First-principles data

tetragonal tungsten oxytrichloride (P4_2/mnm, No. 136) by r2SCAN+U+rVV10 -> field gradient Vzz (W) -27.1 ×10²¹ V/m², field gradient's asymmetry (W) 0.02, field gradient Vzz (O) 2.16 ×10²¹ V/m², field gradient's asymmetry (O) 0.35, quadrupole coupling size (O) 1.34 MHz, highest NQR line (O) 0.393 MHz
rhombohedral Na3Tl3CaI8 (sodium thallium calcium iodide) (R-3m, No. 166) by r2SCAN+rVV10 -> field gradient Vzz (Na) 0.062 ×10²¹ V/m², field gradient's asymmetry (Na) 0.13, quadrupole coupling size (Na) 0.157 MHz, highest NQR line (Na) 0.079 MHz, field gradient Vzz (Tl) -4.21 ×10²¹ V/m², field gradient's asymmetry (Tl) 0.23
tetragonal Ca-Zr-Ta-Ir compound CaZrTaIr2 (I-4m2, No. 119) by r²SCAN -> field gradient Vzz (Ca) 1.72 ×10²¹ V/m², field gradient's asymmetry (Ca) 0.00, quadrupole coupling size (Ca) 1.70 MHz, highest NQR line (Ca) 0.364 MHz, field gradient Vzz (Zr) 11.8 ×10²¹ V/m², field gradient's asymmetry (Zr) 0.00
Ca4Ag2In (P63/mmc) by r²SCAN -> field gradient Vzz (Ag) 6.79 ×10²¹ V/m², field gradient's asymmetry (Ag) 0.00, field gradient Vzz (In) 15.6 ×10²¹ V/m², field gradient's asymmetry (In) 0.00, quadrupole coupling size (In) 292 MHz, highest NQR line (In) 48.7 MHz
YTi2Al5 (I4/mmm) by r²SCAN -> field gradient Vzz (Y) 2.42 ×10²¹ V/m², field gradient's asymmetry (Y) 0.00, field gradient Vzz (Ti) 1.97 ×10²¹ V/m², field gradient's asymmetry (Ti) 0.00, quadrupole coupling size (Ti) 11.8 MHz, highest NQR line (Ti) 2.52 MHz
Mg3Au4Al2 (C2/m) by r²SCAN -> field gradient Vzz (Al) 2.87 ×10²¹ V/m², field gradient's asymmetry (Al) 0.32, quadrupole coupling size (Al) 10.2 MHz, highest NQR line (Al) 2.99 MHz
monoclinic NaSmP2S6 (P2_1/c, No. 14) by r²SCAN -> field gradient Vzz (Na) 0.43 ×10²¹ V/m², field gradient's asymmetry (Na) 0.49, quadrupole coupling size (Na) 1.08 MHz, highest NQR line (Na) 0.561 MHz
tetragonal Rb2YbNb2O7 (rubidium ytterbium niobium oxide) (I4/mmm, No. 139) by r²SCAN -> field gradient Vzz (Rb) 3.14 ×10²¹ V/m², field gradient's asymmetry (Rb) 0.00, quadrupole coupling size (Rb) 10.1 MHz, highest NQR line (Rb) 5.07 MHz, field gradient Vzz (Nb) -10.1 ×10²¹ V/m², field gradient's asymmetry (Nb) 0.00